Computed values

r2SCAN run on diamond-structure Si (Fd-3m) in which In replaces 1.56% of the atoms (N_In = 7.7×10²⁰ cm⁻³), periodic charge-neutral doping, pristine r2SCAN lattice constants, SOC not included (remark: not checked against measurements) finished: p/NA = 1
TASK on r2SCAN geometries run on Zn-substituted InAs (F-43m, 3.7% Zn occupancy on the In site, 6.6×10²⁰ cm⁻³), neutral dopants in a periodic supercell, lattice constants fixed at the undoped r2SCAN+rVV10 values, without SOC (remark: not checked against measurements) finished: p/NA = 1
HSE06 on r2SCAN geometries run on diamond-structure Ge (Fd-3m) in which B replaces 1.85% of the atoms (N_B = 8.1×10²⁰ cm⁻³), regularly spaced neutral dopants, constrained to the pristine r2SCAN cell, no SO coupling, CBM assigned to the L point (remark: not checked against measurements) finished: p/NA = 1
LAK on r2SCAN geometries run on diamond-structure Si (Fd-3m) in which B replaces 0.781% of the atoms (N_B = 3.9×10²⁰ cm⁻³), periodic charge-neutral doping, pristine r2SCAN lattice constants, SOC not included (remark: not checked against measurements) finished: p/NA = 1
HSE06 on r2SCAN geometries run on GaN (hexagonal, P63mc) with 6.25% Be occupancy on the Ga site (2.7×10²¹ cm⁻³), periodic charge-neutral doping, pristine r2SCAN lattice constants, SOC not included (remark: not checked against measurements) finished: p/NA = 1, calculated host bandgap before doping = 3.199 eV
HSE06 on r2SCAN geometries run on InAs (F-43m) with Mg on 3.7% of the In sites (6.6×10²⁰ cm⁻³), periodic array of neutral dopants, at the undoped r2SCAN+rVV10 lattice, no spin-orbit coupling (remark: not checked against measurements) finished: p/NA = 1, calculated host bandgap before doping = 0.394 eV
HSE06 on r2SCAN geometries run on 3C-SiC (F-43m) containing 1.5×10²¹ cm⁻³ of substitutional Ga_Si (3.12% of the Si sublattice), periodic charge-neutral doping, pristine r2SCAN lattice constants, SOC not included (remark: not checked against measurements) finished: p/NA = 1, calculated host bandgap before doping = 2.223 eV
TASK on r2SCAN geometries run on InAs:Cd (F-43m, [Cd] = 1.1×10²¹ cm⁻³, 6.25% of the In sublattice), neutral dopants in a periodic supercell, lattice constants fixed at the undoped r2SCAN+rVV10 values, without SOC (remark: not checked against measurements) finished: p/NA = 1
LAK on r2SCAN geometries run on Ga-substituted SiGe (F-43m, 3.7% Ga occupancy on the Si site, 8.7×10²⁰ cm⁻³), chemically ordered alloy, periodic neutral impurities, r2SCAN lattice of the undoped host, spin-orbit coupling neglected (remark: not checked against measurements) finished: p/NA = 1
LAK on r2SCAN geometries run on 3C-SiC (F-43m) containing 3.0×10²¹ cm⁻³ of substitutional B_Si (6.25% of the Si sublattice), periodic charge-neutral doping, pristine r2SCAN lattice constants, SOC not included (remark: not checked against measurements) finished: p/NA = 1
HSE06 on r2SCAN geometries run on C-substituted InAs (F-43m, 3.12% C occupancy on the As site, 5.6×10²⁰ cm⁻³), neutral dopants in a periodic supercell, lattice constants fixed at the undoped r2SCAN+rVV10 values, without SOC (remark: not checked against measurements) finished: p/NA = 1, calculated host bandgap before doping = 0.385 eV
TASK on r2SCAN geometries run on P-4m2 Si3Ge with 1.9×10²⁰ Al atoms/cm³ occupying 1.56% of the Ge positions, chemically ordered alloy, periodic neutral impurities, r2SCAN lattice of the undoped host, spin-orbit coupling neglected (remark: not checked against measurements) finished: p/NA = 1